Calculated properties

Crystal, Symmetry, System, Theory, Result, experimental value
ZnInAl3As4Se, R3m, temperature: 300, r2SCAN, "κph ∥ c (300 K, BTE, r2SCAN) 9.09 W m⁻¹ K⁻¹", -
YSi3O, P-3m1, temperature: 300, r2SCAN, "κph ∥ c (300 K, BTE, r2SCAN) 10.42 W m⁻¹ K⁻¹", -
NaNbTe2, P6_3/mmc, temperature: 300, r²SCAN+rVV10, "κph ∥ c (300 K, BTE, r2SCAN) 2.25 W m⁻¹ K⁻¹", -
Tl3AsO4, P6_3, temperature: 300, r2SCAN, "κph ∥ c (300 K, BTE, r2SCAN) 0.97 W m⁻¹ K⁻¹", -
Zn2GaO2N, R3m, temperature: 300, r2SCAN, "κph ∥ c (300 K, BTE, r2SCAN) 33.79 W m⁻¹ K⁻¹", -
AgZnGaS3, Cm, -, r2SCAN, "κph ∥ c (300 K, BTE, r2SCAN) 2.77 W m⁻¹ K⁻¹", -
HgCd2ZnSe4, I-4, temperature: 300, r²SCAN+rVV10, "κph ∥ c (300 K, BTE, r2SCAN) 1.09 W m⁻¹ K⁻¹", -
Se5S, C2, temperature: 300, r²SCAN+rVV10, "κph ∥ c (300 K, BTE, r2SCAN) 2.97 W m⁻¹ K⁻¹", -
GaAlN2, P3m1, temperature: 300, r2SCAN, "κph ∥ c (300 K, BTE, r2SCAN) 135.87 W m⁻¹ K⁻¹", -
HfSnO4, P2/c, temperature: 300, r2SCAN, "κph ∥ c (300 K, BTE, r2SCAN) 17.93 W m⁻¹ K⁻¹", -
SnSi, F-43m, temperature: 300, r²SCAN+rVV10, "κph ∥ c (300 K, BTE, r2SCAN) 79.50 W m⁻¹ K⁻¹; increase in lattice thermal conductivity on isotopic purification at room temperature (dispersion-corrected r2SCAN) 26.8 %", -
Ga2Se3, C2/m, temperature: 300, r²SCAN+rVV10, "κph ∥ c (300 K, BTE, r2SCAN) 1.02 W m⁻¹ K⁻¹", Ga2Se3 (phase not stated): thermal conductivity = 0.5 W/(m K) (298 K)
AlN, -, temperature: 300, r2SCAN, "κph ∥ c (300 K, BTE, r2SCAN) 311.52 W m⁻¹ K⁻¹", thermal conductivity = 170 W/(m K) (packaging ceramic)
TiNiSi, F-43m, temperature: 300, r2SCAN, "κph ∥ c (300 K, BTE, r2SCAN) 38.04 W m⁻¹ K⁻¹; increase in κL from natural abundance to isotopically pure at room temperature in r2SCAN 17.8 %", -
Fe7Ga5Al19, R3, temperature: 300, r2SCAN, "κph ∥ c (300 K, BTE, r2SCAN) 1.20 W m⁻¹ K⁻¹", -
PbAl2O4, P2_1, temperature: 300, r2SCAN, "κph ∥ c (300 K, BTE, r2SCAN) 2.28 W m⁻¹ K⁻¹", -
Ag3NSeO3, R3c, -, r2SCAN, "κph ∥ c (300 K, BTE, r2SCAN) 0.91 W m⁻¹ K⁻¹", -
AlSiCN, R3m, temperature: 300, r2SCAN, "κph ∥ c (300 K, BTE, r2SCAN) 219.62 W m⁻¹ K⁻¹", -
R-Nb2O5, -, temperature: 300, r2SCAN, "κph ∥ c (300 K, BTE, r2SCAN) 10.42 W m⁻¹ K⁻¹", "Nb2O5 (amorphous): thermal conductivity = 1 W/(m K) (film, 298 K, before heating, picosecond thermoreflectance)"
K2HgZn2GeTe6, C2/c, temperature: 300, r²SCAN+rVV10, "κph ∥ c (300 K, BTE, r2SCAN) 0.20 W m⁻¹ K⁻¹", -
BeSiP2, I-42d, temperature: 300, r2SCAN, "κph ∥ c (300 K, BTE, r2SCAN) 131.80 W m⁻¹ K⁻¹", -
ZnGa2GeN4, I-42m, "temperature: 300, grain: 20", r2SCAN, "κph ∥ c (300 K, BTE, r2SCAN) 91.72 W m⁻¹ K⁻¹", -
kyanite-type Al2GeO5, P-1, temperature: 300, r2SCAN, "κph ∥ c (300 K, BTE, r2SCAN) 22.81 W m⁻¹ K⁻¹", -
HgZnGeTe4, I-4, temperature: 300, r²SCAN+rVV10, "κph ∥ c (300 K, BTE, r2SCAN) 1.60 W m⁻¹ K⁻¹", -